We ran PBEsol ΔSCF on r2SCAN+rVV10 geometries on a surface Co atom (bonded to 9 Co, and to I and Hf of the adsorbate; level with the adsorbate-free surface's top heavy atom; one of 2 alike) beside intact adsorbed HfI4 on pristine cobalt (0001) substrate (coverage 1.19 per nm²) (remark: its lab check passed, but had no case like this; its calibration, in a metal, may not carry over; about the mean of a spin-split line) and found that its core-level Co 2p3/2 binding energy (from the Fermi level, calibrated to one measured line) is 778.19 eV.

When a surface Co atom (bonded to 7 Si, and to P of the adsorbate; 2.0 Å below the adsorbate-free surface's top heavy atom) beside reacted PCl3 (split into P (on Co and Si), 2 × Cl (on Si) and Cl (on Co and Si)) on adsorbate-free (111) surface of CoSi2 with Si/Co/Si as its top three atomic layers (coverage 0.91 per nm²) is calculated with PBEsol ΔSCF on r2SCAN+rVV10 geometries (remark: its lab check passed, but had no case like this; its calibration, in a metal, may not carry over; other products may be lower), the core-level Co 2p3/2 binding energy (from the Fermi level, calibrated to one measured line) is 778.55 eV.